{"formula": "Pd12Mg3Y", "sg": "P4/mmm", "xc": "r2SCAN", "mean atomic volume [A^3/atom]": 15.7}
{"formula": "ScCrO2Br2", "sg": "Pmm2", "xc": "r2SCAN+U+rVV10", "mean atomic volume [A^3/atom]": 18.8}
{"formula": "Ag2SeBr5", "sg": "Cmcm", "xc": "r2SCAN+rVV10", "mean atomic volume [A^3/atom]": 28.2}
{"formula": "InMo4O6", "sg": "P4/mbm", "xc": "r2SCAN+U", "mean atomic volume [A^3/atom]": 13.2}
{"formula": "Zr3Mg4", "sg": "I4/mmm", "xc": "r2SCAN", "mean atomic volume [A^3/atom]": 22.6}
{"formula": "Cu6LaGe2", "sg": "P4/mmm", "xc": "r2SCAN", "mean atomic volume [A^3/atom]": 15.2}
{"formula": "HoDyNBr3", "sg": "C2/m", "xc": "r2SCAN+rVV10", "mean atomic volume [A^3/atom]": 25.1}
{"formula": "PbHgCa2", "sg": "Fm-3m", "xc": "r2SCAN", "mean atomic volume [A^3/atom]": 28.5}
{"formula": "Cr11Mo5", "sg": "Pm", "xc": "r2SCAN", "mean atomic volume [A^3/atom]": 13.8}
{"formula": "Ir3La4", "sg": "C2/m", "xc": "r2SCAN", "mean atomic volume [A^3/atom]": 28.7}
{"formula": "TlMoAs2O8", "sg": "P-1", "xc": "r2SCAN+U", "mean atomic volume [A^3/atom]": 15.7}
{"formula": "Sn2PtMg2", "sg": "C2/m", "xc": "r2SCAN", "mean atomic volume [A^3/atom]": 22.0}
{"formula": "Cu4Ca3Si4", "sg": "Immm", "xc": "r2SCAN", "mean atomic volume [A^3/atom]": 18.1}
{"formula": "MgNbO3F", "sg": "C2/m", "xc": "r2SCAN", "mean atomic volume [A^3/atom]": 13.2}
{"formula": "CaPt4Sn12", "sg": "Im-3", "xc": "r2SCAN", "mean atomic volume [A^3/atom]": 24.9}
{"formula": "Au3Mg5Sr2", "sg": "Cmc21", "xc": "r2SCAN", "mean atomic volume [A^3/atom]": 24.1}